DFT results

According to DD-PBE0 on HSE06 geometries, a C–vacancy defect pair (C_Al–V_Al) in corundum (alumina) (q = +1, S = 3/2, approximately C1 symmetry) (remark: a state with opposed spins is lower; the ground state is unsure) has a total net spin on aluminum atoms of -0.05 electrons, a total net spin on carbon atoms of 0.00 electrons and a total net spin on oxygen atoms of 3.05 electrons.

According to harmonic transition-state theory on optB88-vdW//rev-vdW-DF2, the reaction NH3* → NH2* + H* on Cu(111) (remark: the same calculation in rev-vdW-DF2 missed its lab check on barriers) has a log10(kf/s⁻¹) at 200 °C of -3.2, a log10(kf/s⁻¹) at 300 °C of -0.4, a log10(kf/s⁻¹) at 400 °C of 1.5, a log10 of the reverse rate constant in s⁻¹ at 300 °C, per site at unit coverages of 4.7 and a log10 of the reaction probability per gas-surface collision at 300 °C of -10.1.

According to transition-state theory on rev-vdW-DF2//r2SCAN+rVV10, the reaction O-H* + SiH2I2 → O-SiHI2* + H2 on amorphous SiO2 with 4.1 OH per nm² (1.45 nm² cell, gas at 10 Pa) (remark: this method missed its lab check on sticking probabilities; one patch of a glass that a learned potential made; the slab has a lower form; with estimated vibrations) has a log10 of the net rate per site in s⁻¹ at 150 °C, ignoring competing reactions of -9.3, a log10 of the net rate per site in s⁻¹ at 250 °C, ignoring competing reactions of -7.8, a log10 of the net rate per site in s⁻¹ at 350 °C, ignoring competing reactions of -6.7 and a log10 of the net rate per site in s⁻¹ at 450 °C, ignoring competing reactions of -5.9.

At the r²SCAN level, a Zn atom (bonded to 4 O; 3.48 Å from the defect) at an O vacancy (charge 0; the missing O was bonded to 2 In and 2 Zn; nearest metals In at 2.0 Å, Zn at 2.0 Å, Zn at 2.1 Å, In at 2.4 Å and Zn at 3.4 Å) in indium zinc oxide (amorphous, 1 In per 2 Zn) (remark: such values missed their lab check; a learned potential made the glass; it may ionize in a larger cell) shows a C_Q(⁶⁷Zn) of 22.2 MHz and a ηQ of 0.58.